bilayer of WSiGeN4 (N-Si-N-W-N-Ge-N from the bottom) on MoSi2N4 in AbBcBbA CbBaBbC stacking, stacking listed bottom to top, anions in uppercase, layers strained to a common in-plane lattice constant | HSE06-D3(BJ) on r2SCAN+rVV10 geometries (remark: not checked against measurements) | dipole potential step (upper vacuum relative to lower vacuum): -561.6 mV